tetragonal SnFeSr$_2$O$_6$ (space group P4/mmm) was studied in r2SCAN+U, where its plasma frequency equals 2.30 eV, its rms Fermi velocity equals 4.17 ×10⁵ m/s, its resistivity times mean free path equals 43.6 ×10⁻¹⁶ Ω m², its lowest plasma frequency equals 2.06 eV, its highest plasma frequency equals 2.72 eV and its resistivity times mean free path along best axis equals 38.4 ×10⁻¹⁶ Ω m². hexagonal GaIr$_3$Sc$_2$ (space group P6$_3$/mmc) was studied in r2SCAN meta-GGA, where its states at the Fermi level equals 0.43 per eV per atom. orthorhombic BiPb$_2$LiO$_4$ (space group Pmmn) was studied in HSE06 hybrid DFT, where its calculated band gap equals 2.6 eV. Within r2SCAN+rVV10, trigonal AgLiBr$_2$ (space group P3m1) is found to have a field gradient Vzz (Li) of 0.006 ×10²¹ V/m², a field gradient's asymmetry (Li) of 0.00, a quadrupole coupling size (Li) of 0.0056 MHz, a highest NQR line (Li) of 0.0028 MHz, a field gradient Vzz (Ag) of -2.14 ×10²¹ V/m² and a field gradient's asymmetry (Ag) of 0.00. monoclinic HfAgKS$_3$ (space group P2$_1$/m) was studied in r2SCAN shifted to the HSE06 gap, where its calculated onset above band gap equals 0.73 eV, its onset of direct absorption at 10 per μm equals 3.28 eV, its direct absorption at 589 nm equals 0.31 per μm and its efficiency of an ideal solar cell 0.5 μm thick by direct absorption equals 12.0 %. monoclinic Tl$_2$RbBr$_4$ (space group P2/m) was studied in r2SCAN+rVV10 shifted to the HSE06 gap, where its refractive index at 589 nm (along b) equals 1.82, its refractive index at 589 nm (at 54° from c) equals 2.08 and its refractive index at 589 nm (at 35° from a) equals 2.14. Within r2SCAN meta-GGA, tetragonal CuNi$_2$Sc$_5$ (space group I4/mcm) is found to have a volume of 19 Å³ per atom. Within r2SCAN meta-GGA, cubic RhSrF$_6$ (space group Fm$\bar{3}$m) is found to have an energy above hull of 53 meV/atom, a cohesive energy of 4.23 eV/atom and a density of 3.15 g/cm³. Within r2SCAN meta-GGA, orthorhombic ZnBaSi (space group Pmmm) is found to have a states at the Fermi level per eV per atom of its element (Ba 5d) of 0.54, a states at the Fermi level per eV per atom of its element (Zn 3d) of 0.008 and a states at the Fermi level per eV per atom of its element (Si 3p) of 0.32. tetragonal YGe$_2$NbO$_8$ (space group I$\bar{4}$m2) was studied in r2SCAN meta-GGA, where its bulk modulus equals 199 GPa. Within r2SCAN meta-GGA, monoclinic Ga$_2$Ca$_3$Ge$_4$ (space group C2/m) is found to have a mean Bader charge (Ca) of 1.38 e, a mean Bader charge (Ga) of 0.03 e and a mean Bader charge (Ge) of -1.05 e. Within r2SCAN+rVV10, orthorhombic HgGdRbS$_3$ (space group Cmcm) is found to have a hole mass (along b) of 1.2 m_e, a hole mass (along a) of 1.4 m_e and a hole mass (along c) of 2.6 m_e. cubic Co$_4$Cu$_3$O$_{12}$ (space group Im$\bar{3}$) was studied in r2SCAN+U, where its volume equals 9 Å³ per atom. Within r2SCAN shifted to the HSE06 gap, cubic InZnF$_3$ (space group Pm$\bar{3}$m) is found to have a refractive index at long wavelengths of 1.93, an electronic permittivity of 3.73, a refractive index at 589 nm of 2.01, a Abbe number of 16, an onset of direct absorption at 1 per μm of 3.95 eV and a calculated onset above band gap of 0.36 eV. monoclinic MoZnCu$_2$La$_4$O$_{12}$ (space group C2/m) was studied in r2SCAN+U, where its nearest neighbours (Mo–O) equals 1.80 Å, its nearest neighbours (Zn–O) equals 1.83 Å, its nearest neighbours (Cu–O) equals 1.84 Å and its nearest neighbours (La–O) equals 2.40 Å. Within r2SCAN+rVV10, Cs2NaSb (space group P63/mmc) is found to have an electron density of states mass of 0.20 m_e, an effective density of conduction states at 300 K of 2.2e+18 per cm³, a distance to the next conduction band of 1.35 eV, a hole mass of 3.3 m_e, a hole density of states mass of 11 m_e and an effective density of valence states at 300 K of 9.3e+20 per cm³.